First-principles data

| formula | space group | system | functional | remark | result |
|---|---|---|---|---|---|
| In5GaP5As | No. 156 | - | PBEsol | - | isotropic shear modulus μ (Hill approximation) 32.85 GPa; Hill-averaged Young's modulus 84.63 GPa; c11 115.6 GPa; c12 43.93 GPa; c13 38.08 GPa; c33 128.3 GPa |
| Mg2HfZr7Zn2 | I4mm | - | HSE06 | - | density of states within about 0.4 eV of the Fermi energy 0.614 states/eV per atom |
| Sc3In2AlN6 | No. 164 | - | PBEsol | doubtful: two programs disagree under PBEsol | linear birefringence (e-ray index minus o-ray index) -0.045 |
| CaZn3Bi2N6 | No. 1 | - | PET-OMAD-S (machine-learned potential) | - | isotropic shear modulus μ (Hill approximation) 44.10 GPa; Hill-averaged Young's modulus 117.3 GPa; maximum zone-centre vibrational frequency of the computational cell 623.8 cm^-1; ν_VRH 0.330; isotropic aggregate VP 4.984 km s⁻¹; vt (polycrystal) 2.511 km s⁻¹ |
| Cr3Ge | No. 221 | - | HSE06 | - | volume per atom 11.9 Å3/atom |
| La4SnSe3 | No. 139 | - | LDA | - | density of states within about 0.4 eV of the Fermi energy 0.506 states/eV per atom |
| KLaGeF6 | P3 | - | PBEsol | without LO-TO splitting | top zone-centre optical mode 424 cm^-1 |
| KSe4S4 | No. 82 | - | LDA | - | density of states within about 0.4 eV of the Fermi energy 0.394 states/eV per atom; maximum zone-centre vibrational frequency of the computational cell 465.4 cm^-1 |
| ordered In0.5Ga0.5SbO4 | No. 2 | - | r2SCAN+D3(BJ) | - | relative permittivity εr (electronic contribution, averaged over directions) 4.110; static refractive index n(0) averaged over directions 2.027 |
| AuScS2 | No. 166 | - | LDA | - | minimum optical phonon frequency ω_min at the Γ point (imaginary modes negative) 70.64 cm^-1 |
| ordered BaHf0.5Zr0.5O3 | No. 123 | under biaxial strain of -1.6% in the (001) plane | PBEsol | - | E(ε) − E(0) 9.480 meV/atom; direction-averaged in-plane stress σip (positive for tension) -6.550 GPa |
| K4BeBi2 | No. 166 | - | HSE06 | - | formation enthalpy -0.33 eV atom⁻¹ |